Calculated properties

Formula	Space group	System	Theory	Remark	EA [eV]	expt.
Br2 Cl3 Na5	C2/m	(100) surface plane, slab thickness = 4.5 Å	GGA-PBEsol	-	1.9	-
diamond cubic Si	Fd-3m	(001) surface, 12.2 Å film, hydrogen-capped	r²SCAN	-	3.8	-
InP (indium phosphide)	-	slab cut parallel to the (110) plane, thickness ≈ 8 Å	GGA-PBE	-	3.9	-
WSSe	Cm	sheet, 3 layers	r²SCAN+D3(BJ)	doubtful	4.0	-
Cd2 Te3 Zn1	Cmc21	(110) surface plane, slab thickness = 4.4 Å	GGA-PBEsol	-	3.2	-
Mg2 O3 Zn1	Immm	(001) surface plane, slab thickness = 4.5 Å	GGA-PBEsol	-	3.6	-
alpha-lithium gallate	-	(11-20) surface plane, slab thickness = 5.8 Å	HSE06@PBE	-	3.1	-
Cd3 Mg1 O4	Cm	(010) surface plane, slab thickness = 5.3 Å	r²SCAN	-	4.3	-
ilmenite nickel titanate	R-3	(0001) surface plane, slab thickness = 9.2 Å	PBEsol+U	-	3.1	-
Mg5 O6 Zn1	C2/m	(100) surface plane, slab thickness = 4.5 Å	GGA-PBE	-	3.4	-
Bi1 Nb1 O8 Si2	I-4m2	(100) surface plane, slab thickness = 3.4 Å	GGA-PBE	-	5.5	-
ZrTiO4 (zirconium titanate)	Pmma	(100) surface plane, slab thickness = 7.8 Å	r²SCAN	-	4.1	-
Hg2 Mg1 S3	P3m1	(11-20) surface plane, slab thickness = 6.2 Å	HSE06@PBE	-	4.1	-
ZnSnSb2 (zinc tin antimonide)	I-42d	(110) surface plane, slab thickness = 6.8 Å	HSE06	-	4.6	-
t-zirconia	-	(100) surface plane, slab thickness = 9.0 Å	LDA	-	2.5	ZrO2 (phase not stated): electron affinity 2.5 eV
Cl1 K1 O3	Pnma	(100) surface plane, slab thickness = 6.9 Å	GGA-PBE	-	1.0	-
In8 S3 Se1 Te4	-	two-dimensional (2D) nanosheet	HSE06	doubtful	3.9	-
1T-hafnium disulfide	P-3m1	two-dimensional (2D) nanosheet, number of layers: 1	HSE06@PBE	-	4.7	-
diamond-cubic germanium	-	(001) surface plane, H-capped slab of thickness 7.1 Å	GGA-PBE	-	3.5	-
InS	P63/mmc	sheet, 1 layer	LDA	-	4.8	-
Mo2 S1 Se3	Cm	two-dimensional (2D) nanosheet, layer count 3	LDA	doubtful	4.1	-
zinc-blende gallium nitride	F-43m	(110) surface plane, slab thickness = 6.4 Å	PBEsol+D3	-	4.1	GaN (P63mc): electron affinity 4.11 eV (n-type)
monoclinic gallium telluride	C2/m	two-dimensional (2D) nanosheet, number of layers: 1	PBE+D3(BJ)	-	3.7	-
CsTlClI	P4mm	(110) surface, 6.8 Å film	HSE06@PBE	-	1.4	-